Calculated properties

Ca2Ag12Al5 [R-3m] was studied in r2SCAN meta-GGA, where its formation energy equals -0.17 eV per atom.
CuHg2TeO6 [C2/m] was studied in r2SCAN meta-GGA, where its formation energy equals -0.72 eV per atom.
Sc2NiRu [P4/mmm] was studied in r2SCAN meta-GGA, where its bulk modulus equals 133 GPa.
Within r2SCAN+U+rVV10, Cs3Fe2Br9 [P63/mmc] is found to have an elastic constant (C11) of 29.6 GPa, an elastic constant (C12) of 11.0 GPa, an elastic constant (C13) of 7.3 GPa, an elastic constant (C33) of 32.5 GPa and an elastic constant (C44) of 7.1 GPa.
Within r2SCAN meta-GGA, PdHf3S6 [R-3] is found to have a formation energy of -1.57 eV per atom.
BaAu3Al4 [P4/mmm] was studied in r2SCAN meta-GGA, where its reflectance (450 nm) equals 46 %, its reflectance (550 nm) equals 49 %, its reflectance (633 nm) equals 67 % and its reflectance (650 nm) equals 69 %.
C12H16N2O4Se [C2] was studied in r2SCAN+rVV10, where its mean Bader basin volume (C) equals 11.9 Å³, its mean Bader basin volume (H) equals 5.2 Å³, its mean Bader basin volume (O) equals 17.5 Å³, its mean Bader basin volume (N) equals 12.6 Å³ and its mean Bader basin volume (Se) equals 8.5 Å³.
Within r2SCAN meta-GGA, Hf2Ti2Nb3 [R-3m] is found to have a states at Fermi level with spin-orbit coupling of 1.27 per eV per atom and a cohesive energy with spin-orbit coupling of 5.70 eV/atom.
Within r2SCAN meta-GGA, WRhPd [Cmcm] is found to have an elastic constant (C11) of 475 GPa, an elastic constant (C12) of 198 GPa, an elastic constant (C13) of 177 GPa, an elastic constant (C22) of 467 GPa, an elastic constant (C23) of 175 GPa and an elastic constant (C33) of 499 GPa.
Within r2SCAN+rVV10, Rb4CrS4 [P42/nmc] is found to have a nearest neighbours (Cr–S) of 2.20 Å and a nearest neighbours (Rb–S) of 3.35 Å.
CaNiRuB2 [I-4m2] was studied in r2SCAN meta-GGA, where its interband ε2 (0.5 eV) equals 18, its interband ε2 (0.75 eV) equals 32, its interband ε2 (1 eV) equals 43, its interband ε2 (1.25 eV) equals 26, its interband ε2 (1.5 eV) equals 24 and its interband ε2 (2 eV) equals 14.
CuNiS2 [I-42d] was studied in r2SCAN meta-GGA, where its plasma frequency equals 1.97 eV, its rms Fermi velocity equals 1.98 ×10⁵ m/s, its resistivity times mean free path equals 26.8 ×10⁻¹⁶ Ω m², its lowest plasma frequency equals 1.67 eV, its highest plasma frequency equals 2.10 eV and its resistivity times mean free path along best axis equals 24.3 ×10⁻¹⁶ Ω m².
Li2W(PO4)2 [P21/c] was studied in r2SCAN+U, where its site moments (W) equals 0.99 μB.
GeTeCl [P-1] was studied in r2SCAN+rVV10, where its energy above hull equals 60 meV/atom, its cohesive energy equals 3.08 eV/atom, its density equals 4.58 g/cm³ and its formation energy with spin-orbit coupling equals -0.453 eV/atom.
Within r2SCAN+rVV10, NaGeBr3 [R3c] is found to have a quadrupole coupling size (Ge) of 10.6 MHz, a highest NQR line (Ge) of 1.76 MHz, a field gradient Vzz (Br) of 26.0 ×10²¹ V/m², a field gradient's asymmetry (Br) of 0.23, a quadrupole coupling size (Br) of 194 MHz and a highest NQR line (Br) of 97.9 MHz.
Within r2SCAN meta-GGA, Sc7SbS5 [Cmcm] is found to have a mean Bader basin volume (Sc) of 12.2 Å³, a mean Bader basin volume (Sb) of 38.3 Å³ and a mean Bader basin volume (S) of 24.9 Å³.
Within r2SCAN meta-GGA, HfZr12Al3 [P4/mmm] is found to have a shear modulus of 48.9 GPa, a Young's modulus of 126 GPa, a Poisson ratio of 0.29, a density of 6.51 g/cm³, a hydrostatic bulk modulus of 97.5 GPa and a universal anisotropy index of 0.98.
Within r2SCAN meta-GGA, PdAu2O4 [P4/ncc] is found to have a plasma frequency of 1.62 eV, a rms Fermi velocity of 3.83 ×10⁵ m/s, a resistivity times mean free path of 74.5 ×10⁻¹⁶ Ω m², a lowest plasma frequency of 1.16 eV, a highest plasma frequency of 2.28 eV and a resistivity times mean free path along best axis of 43.0 ×10⁻¹⁶ Ω m².
LiIn2NpBr6 [P21/c] was studied in r2SCAN+U, where its electrons per atom (filled shells, In 5s) equals 2.0, its band centre from the valence band top (filled shells, In 5s) equals -2.42 eV, its electrons per atom (filled shells, In 5p) equals 0.8, its electrons per atom (filled shells, Np 6d) equals 1.7, its electrons per atom (filled shells, Np 5f) equals 4.2 and its band centre from the valence band top (filled shells, Np 5f) equals -0.36 eV.
Within r2SCAN meta-GGA, CaLaPdAg [F-43m] is found to have a reflectance (450 nm) of 37 %, a reflectance (550 nm) of 56 %, a reflectance (633 nm) of 49 % and a reflectance (650 nm) of 48 %.
Within r2SCAN meta-GGA, CaZrPt [P4/nmm] is found to have a mean Bader basin volume (Ca) of 16.8 Å³, a mean Bader basin volume (Zr) of 16.8 Å³ and a mean Bader basin volume (Pt) of 43.3 Å³.
Within r2SCAN meta-GGA, La5Ag4Zn [P4/mmm] is found to have an elastic constant (C11) of 73.0 GPa, an elastic constant (C12) of 43.5 GPa, an elastic constant (C13) of 44.4 GPa, an elastic constant (C33) of 72.0 GPa, an elastic constant (C44) of 24.2 GPa and an elastic constant (C66) of 26.0 GPa.
Within r2SCAN meta-GGA, rubidium gadolinium bis(molybdate) [P-3m1] is found to have a magnetisation of 0.34 T.
Within r2SCAN+rVV10, wurtz-stannite Ag2CdSnS4 is found to have an elastic constant (C44) of 10.8 GPa, an elastic constant (C55) of 10.8 GPa and an elastic constant (C66) of 10.0 GPa.